First-principles data

## magnesium zinc oxide (Mg4ZnO5) (R-3m, rhombohedral), pressurized to 12 GPa
r²SCAN results
average κ_L at room temperature: 24.58 W/(m K)
lattice thermal conductivity perpendicular to the c axis at room temperature: 29.93 W/(m K)
lattice contribution to the c-axis thermal conductivity at room temperature: 13.89 W/(m K)
κ_l,avg (300 K, no isotope scattering): 26.76 W/(m K)

## lithium oxide (LiO) (C2/m, monoclinic), uniaxial strain ε = -3.6% along [010]
r²SCAN results
average κ_L at room temperature: 12.37 W/(m K)
κ_l,avg (300 K, no isotope scattering): 12.48 W/(m K)